Simulation summary

Formula	Symmetry	Method	Result
1T-molybdenum disulfide	-	DFT-r2SCAN	width of the energy window where the principal components of Re ε differ in sign 0.00 eV; C* (CIE L*C*h) 9; lightness L* 67; a* (CIE 1976 L*a*b*) 5; b* component in CIE L*a*b* color space 8; plasma energy (minimum over polarisation directions) 2.13 eV
Fe22WB6	F-43m, no. 216	DFT-r2SCAN	width of the energy window where the principal components of Re ε differ in sign 0.00 eV; C* (CIE L*C*h) 3; lightness L* 80; a* (CIE 1976 L*a*b*) 2; b* component in CIE L*a*b* color space 2; plasma energy (minimum over polarisation directions) 2.74 eV
Sr2Rh2Cu15	R-3m	DFT-r2SCAN	width of the energy window where the principal components of Re ε differ in sign 0.00 eV; C* (CIE L*C*h) 4; lightness L* 83; a* (CIE 1976 L*a*b*) -2; b* component in CIE L*a*b* color space 3; plasma energy (minimum over polarisation directions) 3.12 eV
La3Y2Bi3	P63/mcm	r2SCAN+rVV10	width of the energy window where the principal components of Re ε differ in sign 0.00 eV; C* (CIE L*C*h) 9; lightness L* 67; a* (CIE 1976 L*a*b*) 6; b* component in CIE L*a*b* color space -7; plasma energy (minimum over polarisation directions) 1.28 eV
Ga3AuNd	I4mm, no. 107	DFT-r2SCAN	width of the energy window where the principal components of Re ε differ in sign 0.00 eV; C* (CIE L*C*h) 3; lightness L* 83; a* (CIE 1976 L*a*b*) -1; b* component in CIE L*a*b* color space 3; plasma energy (minimum over polarisation directions) 4.01 eV
Zn3Fe2	I4/mmm, no. 139	DFT-r2SCAN	width of the energy window where the principal components of Re ε differ in sign 0.00 eV; C* (CIE L*C*h) 2; lightness L* 79; a* (CIE 1976 L*a*b*) 0.00; b* component in CIE L*a*b* color space 2; plasma energy (minimum over polarisation directions) 6.33 eV
Pr2TeS	R3m, no. 160	r2SCAN+rVV10	width of the energy window where the principal components of Re ε differ in sign 0.00 eV; C* (CIE L*C*h) 28; lightness L* 66; a* (CIE 1976 L*a*b*) 18; b* component in CIE L*a*b* color space 20.9; total solar absorptance of a smooth, flat surface 53 %
Mo4Nb5Ti2	C2/m, no. 12	DFT-r2SCAN	width of the energy window where the principal components of Re ε differ in sign 0.00 eV; C* (CIE L*C*h) 3; lightness L* 81.7; a* (CIE 1976 L*a*b*) 0.00; b* component in CIE L*a*b* color space 3; plasma energy (minimum over polarisation directions) 4.73 eV
Nb5Si3B	P63/mcm	DFT-r2SCAN	width of the energy window where the principal components of Re ε differ in sign 0.00 eV; C* (CIE L*C*h) 5; lightness L* 78; a* (CIE 1976 L*a*b*) 0.00; b* component in CIE L*a*b* color space 5; plasma energy (minimum over polarisation directions) 3.36 eV
MAB phase manganese aluminum boride	-	DFT-r2SCAN	width of the energy window where the principal components of Re ε differ in sign 0.00 eV; C* (CIE L*C*h) 3; lightness L* 72.5; a* (CIE 1976 L*a*b*) 3; b* component in CIE L*a*b* color space 1; plasma energy (minimum over polarisation directions) 3.52 eV
WNb	Cmmm, no. 65	DFT-r2SCAN	width of the energy window where the principal components of Re ε differ in sign 0.00 eV; C* (CIE L*C*h) 2; lightness L* 80.7; a* (CIE 1976 L*a*b*) 1; b* component in CIE L*a*b* color space 2; plasma energy (minimum over polarisation directions) 8.02 eV
Ti3PtN	R-3c	r2SCAN+rVV10	width of the energy window where the principal components of Re ε differ in sign 0.00 eV; C* (CIE L*C*h) 3; lightness L* 75; a* (CIE 1976 L*a*b*) -1; b* component in CIE L*a*b* color space 3; plasma energy (minimum over polarisation directions) 2.07 eV
Zr3Sc2N4	P-3m1, no. 164	DFT-r2SCAN	width of the energy window where the principal components of Re ε differ in sign 0.00 eV; C* (CIE L*C*h) 18; lightness L* 67; a* (CIE 1976 L*a*b*) 6; b* component in CIE L*a*b* color space 17; plasma energy (minimum over polarisation directions) 2.78 eV
Nb2Te	C2/m, no. 12	DFT-r2SCAN	width of the energy window where the principal components of Re ε differ in sign 0.00 eV; C* (CIE L*C*h) 3; lightness L* 78; a* (CIE 1976 L*a*b*) 1; b* component in CIE L*a*b* color space 3; plasma energy (minimum over polarisation directions) 2.39 eV
Ru3Ge7	Im-3m, no. 229	DFT-r2SCAN	width of the energy window where the principal components of Re ε differ in sign 0.00 eV; C* (CIE L*C*h) 10; lightness L* 68.5; a* (CIE 1976 L*a*b*) 2; b* component in CIE L*a*b* color space -10; plasma energy (minimum over polarisation directions) 3.08 eV
Ta5Ge3	I4/mcm, no. 140	DFT-r2SCAN	width of the energy window where the principal components of Re ε differ in sign 0.00 eV; C* (CIE L*C*h) 3; lightness L* 78; a* (CIE 1976 L*a*b*) 1; b* component in CIE L*a*b* color space 3; plasma energy (minimum over polarisation directions) 2.32 eV
Zr5Ge3	P6_3/mcm, no. 193	DFT-r2SCAN	width of the energy window where the principal components of Re ε differ in sign 0.00 eV; C* (CIE L*C*h) 3; lightness L* 76; a* (CIE 1976 L*a*b*) 3; b* component in CIE L*a*b* color space 0.0; plasma energy (minimum over polarisation directions) 2.37 eV
BiIn2As	P-4m2, no. 115	r2SCAN+rVV10	width of the energy window where the principal components of Re ε differ in sign 0.00 eV; C* (CIE L*C*h) 0.0; lightness L* 68; a* (CIE 1976 L*a*b*) 0.00; b* component in CIE L*a*b* color space 0.1; total solar absorptance of a smooth, flat surface 59 %
LiMn2Ni9	P4/mmm	DFT-r2SCAN	width of the energy window where the principal components of Re ε differ in sign 0.00 eV; C* (CIE L*C*h) 1; lightness L* 82.4; a* (CIE 1976 L*a*b*) 0.00; b* component in CIE L*a*b* color space 1; plasma energy (minimum over polarisation directions) 4.25 eV
BiSnLa	Cmcm, no. 63	r2SCAN+rVV10	width of the energy window where the principal components of Re ε differ in sign 0.00 eV; C* (CIE L*C*h) 3; lightness L* 74; a* (CIE 1976 L*a*b*) 3; b* component in CIE L*a*b* color space -1; plasma energy (minimum over polarisation directions) 1.85 eV
Sn3In3La2	P4mm, no. 99	DFT-r2SCAN	width of the energy window where the principal components of Re ε differ in sign 0.00 eV; C* (CIE L*C*h) 4; lightness L* 87; a* (CIE 1976 L*a*b*) 0.00; b* component in CIE L*a*b* color space 4; plasma energy (minimum over polarisation directions) 3.56 eV
ZrRh2Si	Cmcm, no. 63	DFT-r2SCAN	width of the energy window where the principal components of Re ε differ in sign 0.00 eV; C* (CIE L*C*h) 3; lightness L* 79; a* (CIE 1976 L*a*b*) 0.00; b* component in CIE L*a*b* color space 3; plasma energy (minimum over polarisation directions) 2.81 eV
La2Rh2Sn	P4/mbm	DFT-r2SCAN	width of the energy window where the principal components of Re ε differ in sign 0.00 eV; C* (CIE L*C*h) 3; lightness L* 76; a* (CIE 1976 L*a*b*) 2; b* component in CIE L*a*b* color space -1; plasma energy (minimum over polarisation directions) 3.34 eV
Pd5MgTe	P4/mmm, no. 123	DFT-r2SCAN	width of the energy window where the principal components of Re ε differ in sign 0.00 eV; C* (CIE L*C*h) 3.5; lightness L* 83; a* (CIE 1976 L*a*b*) 0.00; b* component in CIE L*a*b* color space 3; plasma energy (minimum over polarisation directions) 3.00 eV